First-principles data

formula	symmetry	case	functional	remark	result
AuScSnSeS2(010) slab	Cmcm	top layer Sn, then Au	DFT-r2SCAN	-	surface relaxation Δz of the outer Sn atoms (relative to the slab center, outward positive) -0.01 Å
Sr2CoN2(001) slab	I4/mmm	top layer Sr, then N	DFT-r2SCAN	-	surface relaxation Δz of the outer Sr atoms (relative to the slab center, outward positive) 0.04 Å
skutterudite IrP3(310) slab	-	top layer half a plane of Ir, then P	DFT-r2SCAN	-	surface relaxation Δz of the outer Ir atoms (relative to the slab center, outward positive) -0.30 Å
GdScO3	P63/mmc	(10-10) surface, ending in ScO2 over Gd2O2	DFT-r2SCAN	-	surface relaxation Δz of the outer Sc atoms (relative to the slab center, outward positive) -0.28 Å; surface relaxation Δz of the outer O atoms (relative to the slab center, outward positive) -0.01 Å
Sr5Mo2N7(111) slab	P-1	top layer Sr, then Sr and N	DFT-r2SCAN	The ionisation energy lies outside the usual range, so it may be wrong	surface relaxation Δz of the outer Sr atoms (relative to the slab center, outward positive) -0.49 Å
Hf7ZrO16	I-4m2	(112) surface, ending in half a plane of O over half a plane of Hf, half a plane of O and 4 O	DFT-r2SCAN	-	surface relaxation Δz of the outer O atoms (relative to the slab center, outward positive) -0.19 Å
Bi2O2Te(101) slab	I4/mmm	top layer Bi, then O	DFT-r2SCAN	-	surface relaxation Δz of the outer Bi atoms (relative to the slab center, outward positive) -0.25 Å
Y2O2(SO4)	C2/c	(001) surface, ending in Y over O	DFT-r2SCAN	-	surface relaxation Δz of the outer Y atoms (relative to the slab center, outward positive) -0.30 Å
SrCa8Sb6(11-23) slab	R-3	top layer 3 Ca, then 3 Sb	r2SCAN+rVV10	-	surface relaxation Δz of the outer Ca atoms (relative to the slab center, outward positive) -0.10 Å
LaCuOSe	P4/nmm	(001) surface, ending in half a plane of Cu over Se	DFT-r2SCAN	-	surface relaxation Δz of the outer Cu atoms (relative to the slab center, outward positive) -0.71 Å
RhBO3	R-3c	(0001) surface, ending in half a plane of Rh over BO3	DFT-r2SCAN	-	surface relaxation Δz of the outer Rh atoms (relative to the slab center, outward positive) -0.54 Å
Nb2NiP(10-1) slab	P21/m	top layer P, then Nb	DFT-r2SCAN	-	surface relaxation Δz of the outer P atoms (relative to the slab center, outward positive) -0.01 Å
LaPd5Si2(103) slab	Immm	top layer Si, then 2 Pd	DFT-r2SCAN	-	surface relaxation Δz of the outer Si atoms (relative to the slab center, outward positive) -0.09 Å
AgV3O8	P21/m	(100) surface, ending in O over V	DFT-r2SCAN	-	surface relaxation Δz of the outer O atoms (relative to the slab center, outward positive) 0.91 Å
MgHg4Te5(1110) slab	I-4m2	top layer MgHg4Te5, then MgHg4Te5	r2SCAN+rVV10	-	surface relaxation Δz of the outer Te atoms (relative to the slab center, outward positive) 0.24 Å; surface relaxation Δz of the outer Hg atoms (relative to the slab center, outward positive) -0.63 Å; surface relaxation Δz of the outer Mg atoms (relative to the slab center, outward positive) -0.60 Å
CsLiCdP2O7(210) slab	Pmc21	top layer half a plane of O, then half a plane of Cs2Li4O4, half a plane of O and O	DFT-r2SCAN	-	surface relaxation Δz of the outer O atoms (relative to the slab center, outward positive) 0.05 Å
Zr3S(010) slab	Cmcm	top layer S, then 2 Zr	DFT-r2SCAN	-	surface relaxation Δz of the outer S atoms (relative to the slab center, outward positive) -0.19 Å
Ca4TiN4(001) slab	P-1	top layer Ca, then CaN	DFT-r2SCAN	-	surface relaxation Δz of the outer Ca atoms (relative to the slab center, outward positive) -0.05 Å
MgP2(001) slab	P43212	top layer Mg, then P	DFT-r2SCAN	-	surface relaxation Δz of the outer Mg atoms (relative to the slab center, outward positive) -0.46 Å
PdNF(110) slab	P-1	top layer PdNF, then PdNF	r2SCAN+rVV10	-	surface relaxation Δz of the outer F atoms (relative to the slab center, outward positive) 0.03 Å; surface relaxation Δz of the outer Pd atoms (relative to the slab center, outward positive) 0.04 Å; surface relaxation Δz of the outer N atoms (relative to the slab center, outward positive) 0.13 Å
WO3(010) slab	Pbcm	top layer half a plane of O, then half a plane of O and W	DFT-r2SCAN	-	surface relaxation Δz of the outer O atoms (relative to the slab center, outward positive) 0.14 Å
Ta9VO25(100) slab	I-4	top layer half a plane of O, then TaO2	DFT-r2SCAN	-	surface relaxation Δz of the outer O atoms (relative to the slab center, outward positive) -0.10 Å
LaRh5Si2	Immm	(103) surface, ending in Si over 2 Rh	DFT-r2SCAN	-	surface relaxation Δz of the outer Si atoms (relative to the slab center, outward positive) -0.17 Å
Bi4MnS7	C2/m	(010) surface, ending in Bi4MnS7 over Bi4MnS7	DFT-r2SCAN	-	surface relaxation Δz of the outer Mn atoms (relative to the slab center, outward positive) -0.59 Å
Ag2CdSnS4(010) slab	Pc	top layer AgCdS2, then SnS	r2SCAN+rVV10	-	surface relaxation Δz of the outer Cd atoms (relative to the slab center, outward positive) -0.70 Å; surface relaxation Δz of the outer Ag atoms (relative to the slab center, outward positive) -0.65 Å
Ca5AuZn2(101) slab	I4/mcm	top layer half a plane of Ca, then Ca and Zn	DFT-r2SCAN	-	surface relaxation Δz of the outer Ca atoms (relative to the slab center, outward positive) -0.03 Å
strontianite (SrCO3)	-	(100) slab, top layer CO3, then 2 Sr	DFT-r2SCAN	-	surface relaxation Δz of the outer C atoms (relative to the slab center, outward positive) -0.12 Å
BaSr2TiO5	Immm	(012) surface, ending in Sr over BaTiO5	DFT-r2SCAN	-	surface relaxation Δz of the outer Sr atoms (relative to the slab center, outward positive) -0.04 Å
SnP2O6	P21/c	(110) surface, ending in O over O, P, 3 O, PO, SnO, PO and P	r2SCAN+rVV10	-	surface relaxation Δz of the outer O atoms (relative to the slab center, outward positive) -0.15 Å
DyAu3Al7(0001) slab	R-3c	top layer half a plane of Dy, then 3 Al	DFT-r2SCAN	-	surface relaxation Δz of the outer Dy atoms (relative to the slab center, outward positive) -0.21 Å
PrCo2In(001) slab	Pmma	top layer In, then Pr	DFT-r2SCAN	-	surface relaxation Δz of the outer In atoms (relative to the slab center, outward positive) -0.06 Å
Fe3NiAl4	P4/mmm	(104) surface, ending in Fe3NiAl4 over Fe3NiAl4	DFT-r2SCAN	-	surface relaxation Δz of the outer Fe atoms (relative to the slab center, outward positive) -0.16 Å; surface relaxation Δz of the outer Ni atoms (relative to the slab center, outward positive) 0.04 Å